Computed values

Formula, Symmetry, Case, experiment, Theory, Remark, Result
HgNa2Se2, "I4/mmm, No. 139", "biaxially strained by +1.6% in the (001) plane, cell otherwise fixed", -, MN15, -, calculated Eg 3.24 eV
CsNa2RhCl6, R-3, at 6 GPa, -, hybrid DFT (HSE06), -, a 6.249 Å; c 20.94 Å; D_calc 3.479 g/cm^3; avg. NN distance rNN 2.463 Å
KNaS, P4/nmm, -, -, revPBE0, -, min. optical phonon freq. at Γ (imag. as negative) 78.53 cm^-1
NaAg2ScCl6, R-3, +2% uniaxial strain along [1-100], -, DFT-PBEsol, -, energy relative to the unstrained structure 0.750 meV atom⁻¹; longitudinal stress in uniaxial tension (+) or compression (−) 0.518 GPa
InSe (indium monoselenide), "Pnnm, No. 58", -, "InSe (γ, R3m): band gap = 1.25 eV (single crystal, 298 K, PL peak energy, exfoliated multilayer flake about 20 nm thick, photoluminescence)", r2SCAN50, -, calculated Eg 4.12 eV
Y2LuAlO6, R-3, -1% biaxial strain in the (10-10) plane, -, DFT (r2SCAN), -, static relative permittivity 18.8
Hf3InN4, "Pm-3m, No. 221", -, -, hybrid DFT (HSE06), -, E_f -1.13 eV/atom
SnC (tin carbide), "P42/mnm, No. 136", -, -, GAM, without LO-TO splitting, ω_max(Γ) 656 cm^-1
S3Se3Sn4, "P2/m, No. 10", -, -, optPBE-vdW, -, calculated Eg 0.00 eV
Ca2N2S, "C2/c, No. 15", "ε = +1.6% along [010], all other strain components zero", -, hybrid DFT (HSE06), doubtful, calculated direct band gap 0.513 eV
HgSe2Te2Zn3, "Cm, No. 8", -, -, DFT-PBEsol, -, atomic volume 26.6 Å3/atom
SnTiS2Se2, P3m1, -, -, TPSSh, -, calculated direct band gap 0.745 eV
CdI6Pb2, "P-31m, No. 162", -, -, HSE06+D3, -, min. optical phonon freq. at Γ (imag. as negative) 16.92 cm^-1
Sr2CuPdAl6, Amm2, -, -, PET-MAD-S 1.6 (machine-learned potential), -, bulk modulus B 66 GPa
B4PSb3, "R3m, No. 160", -, -, optB86b-vdW, doubtful: it includes the strain energy of another functional's geometry, E_f 0.29 eV/atom
CaO2 (calcium peroxide), "Cmcm, No. 63", lattice fixed to that of SrO2, -, MGGAC, -, calculated direct band gap 3.613 eV
MgZr2Cu, P4mm, -, -, DFT-PBEsol, -, electron-phonon resistivity at 300 K 32.3 uOhm cm
AlGaMgS3Te, "P1, No. 1", -, -, DFT-PBEsol, -, atomic volume 24.2 Å3/atom
B2BrClO6Sr4, "P3m1, No. 156", lattice fixed to that of Ba4B2O6BrCl, -, DFT-PBEsol, without LO-TO splitting, ω_max(Γ) 1178 cm^-1
MgNaP, "R-3m, No. 166", lattice fixed to that of NaMgAs, -, DFT (r2SCAN), -, avg. NN distance rNN 2.714 Å; average distance from the P site to its 8 nearest neighbors 2.832 Å
NbMo2Si6, C222, -1% biaxial strain in the (001) plane, -, SevenNet-0 (machine-learned potential), -, energy relative to the unstrained structure 1.828 meV atom⁻¹; avg. in-plane stress (+ = tension) -2.146 GPa
Ba2NiO6Sb, "Fm-3m, No. 225", -, -, BLYP, "doubtful: the average over energy may be far from the value at the Fermi level itself, and can even change the other way", density of states N(E) averaged over approximately EF ± 0.4 eV 0.536 states/eV per atom
PtAg2In, I-4m2, -, -, SevenNet-0 (machine-learned potential), doubtful: it relaxed to a cell whose proportions differ from the given one's by over 8%, E_f -0.18 eV/atom
Mg2Te7Zn5, "R3m, No. 160", -, -, SOGGA, -, E_f -0.44 eV/atom
1T-TaS2, P-3m1, -, -, r2SCAN+D3(BJ), -, min. optical phonon freq. at Γ (imag. as negative) 224.9 cm^-1
HIrS2, "R3m, No. 160", -, -, TASK, -, calculated direct band gap 2.179 eV
FeP2RhSr, "I-4m2, No. 119", -, -, LAK, -, atomic volume 18.1 Å3/atom
NiAs-type niobium monosulfide, -, +2% [1-100] uniaxial strain, -, DFT (r2SCAN), -, density of states N(E) averaged over approximately EF ± 0.2 eV 0.642 states/eV per atom; avg. Fermi velocity vF 5.398 10⁵ m/s; energy relative to the unstrained structure 2.944 meV atom⁻¹; longitudinal stress in uniaxial tension (+) or compression (−) 3.452 GPa
CdZn3, "Pm-3m, No. 221", -, -, hybrid DFT (HSE06), -, density of states N(E) averaged over approximately EF ± 0.2 eV 0.293 states/eV per atom
Cu6GaZn, "P-6m2, No. 187", -, -, PBEsol+SOC, -, density of states N(E) averaged over approximately EF ± 0.2 eV 0.288 states/eV per atom
MoNi6Zn, "P4/mmm, No. 123", -, -, MACE-MPA-0 (machine-learned potential), -, Voigt–Reuss–Hill shear modulus 94.32 GPa; Young's modulus (Voigt–Reuss–Hill average) 243.2 GPa; second-order elastic constant C11 278.4 GPa; second-order elastic constant C12 152.4 GPa; second-order elastic constant C13 145.7 GPa; second-order elastic constant C33 287.9 GPa
AlGa2N3, "I-4m2, No. 119", "biaxially strained by -2.25% in the (110) plane, cell otherwise fixed", -, PBEsol+D3(BJ), -, energy relative to the unstrained structure 15.46 meV atom⁻¹; avg. in-plane stress (+ = tension) -10.54 GPa